First-principles data

crystal  symmetry  theory  calculated band gap [eV]
η-carbide W4Co2C  -  r2SCAN meta-GGA  0.00
intermetallic Mg4AgGa  C2/m, no. 12  r2SCAN meta-GGA  0.00
intermetallic CoNiGa3  Imma, no. 74  r2SCAN meta-GGA  0.00
Cd2GeBr6  P-31m, no. 162  HSE06 hybrid DFT  3.29